Computed values

Within DFT-PBEsol, the (010) facet of rubidium potassium copper oxide RbKCu2O4 [Amm2, #38] (9.4 Å film) is found to have a surface energy per unit area of 0.22 J m⁻².
Within r²SCAN+D4, the (001) facet of cubic Na3SbSe4 (7.4 Å film) (remark: doubtful: it includes the strain energy of another functional's geometry) is found to have a surface energy per unit area of 0.28 J m⁻².
Within MACE-MPA-0 (machine-learned potential), the (010) facet of potassium palladium oxide K2PdO2 [Immm, #71] (10.5 Å film) is found to have a surface energy per unit area of 0.40 J m⁻².
The (100) surface of FeB-type TiSi [Pnma] (16.3 Å film) was studied in DFT (r2SCAN) (remark: doubtful: it includes the strain energy of another functional's geometry), where its surface energy per unit area equals 2.44 J m⁻².